Calculated properties

Compound	System	Functional	Remark	Result
Hf_Si in the vicinity of the HfO2/Si(001) interface	2.7 Å into the Si from interface 2, the lower (001) face of Si against HfO2, at a site bonded to 4 Si	TASK	one site in one model; not converged with the cell's size	defect effective U parameter centered on charge state 0 1.49 eV
AlN(10-10), with one OH on each top Al and one H on each top N	Al atom (bonded to 3 C, and to O of the surface) of intact adsorbed AlMe3, coverage 1.08 per nm²	HSE06 ΔSCF on r²SCAN+rVV10 geometries	not checked against measurements; the surface is metastable, as it has a lower form	Al 2p3/2 CLS (ref. Al bonded to 3 C in TMAl gas) -2.46 eV
nonpolar orthorhombic Pbcn polymorph of HfO2 at an Be cation fraction of 3.12% and a compensating O-vacancy site fraction of 1.56%	clamped to the polar phase's (001) plane at 0% biaxial strain, in its own lowest orientation, one quasi-random Hf31BeO63 cell	PBEsol	not checked against measurements	pseudocubic short-axis length 5.033 angstrom; intermediate-length cell edge in the pseudocubic setting 5.229 angstrom; longest pseudocubic lattice constant 5.584 angstrom
Al(CH3CH(CH2)CH3)2(Me-amd) adsorbed on Al/Cu-terminated η2-CuAl(001) (axes b < c < a)	Me-amd: N,N'-dimethylacetamidinate	rev-vdW-DF2	some starts fell apart, so it may be short-lived	d(N_ads–Al_surf), shortest 2.00 angstrom; d(C_ads–Al_surf), shortest 2.07 angstrom; longest aluminum-carbon bond length in the adsorbate 2.50 angstrom; largest C-C bond length inside the adsorbate 1.54 angstrom; longest aluminum-nitrogen bond length in the adsorbate 2.01 angstrom; longest carbon-nitrogen bond length in the adsorbate 1.55 angstrom